Calculated properties

1. monoclinic HfO2(001) on amorphous SiO2, Si atom (bonded to 3 O at 1.61 to 1.67 Å and 1 Si at 2.47 Å; 1.3 Å from the defect's centre; 5.0 Å into the amorphous SiO2 from the interface) at an O vacancy (charge 0; 4.9 Å into the amorphous SiO2 from the interface) in a stack: HSE06 (remark: one small model of the interface) IAO atomic charge of silicon in the electronic ground state 1.38 e
2. amorphous In-Ga-Zn oxide (In:Ga:Zn = 3:1:1), In atom (bonded to 5 O; 3.23 Å from the defect) at an O vacancy (charge +2; the missing O was bonded to 2 In, 1 Ga and 1 Zn; nearest metals Zn at 2.3 Å, In at 2.5 Å, In at 2.7 Å, Ga at 2.9 Å and In at 3.1 Å): r2SCAN (remark: not checked against measurements; a learned potential made the glass; without the cell's charged background, about 0.2 eV higher per unit of positive charge; with the core hole its sign may differ) initial-state ΔBE(In 1s) vs. the In mean in the defect-free film -0.02 eV, initial-state indium 1s core-electron binding energy minus that of the same atom without the defect 0.03 eV
3. single free-standing layer of hexagonal BN, one impact of a neutral 50 eV Ar atom, incident along the normal, aimed at a point 0.1 Å from the highest B atom, on a line that passes 0.10 Å from B at the top and 1.38 Å from N at the top, slab at 0 K, at the moment of the greatest force on the projectile: r²SCAN+rVV10 on r²SCAN geometries (remark: not checked against measurements; one trajectory, not a mean) potential energy referenced to the undisturbed surface and a distant projectile 21.74 eV
4. α-cristobalite SiO2(101) with a single-silanol density of 4.9 nm⁻², band of the O-H stretch of OH bonded to Hf (the 3rd highest in wavenumber of 3 such; one mode per cell) at the reacting site before the step Hf-O-H* + GaMe3 → Hf-O-GaMe2* + CH4 (earlier: HfCl4 binds at O-H and loses Cl as HCl, then H2O replaces the grafted group's Cl with OH, releasing HCl (three times)), 1.6 nm² surface cell: PBEsol (remark: not checked against measurements; rough, from few k-points) IR intensity per cell summed over both in-plane directions 51 km/mol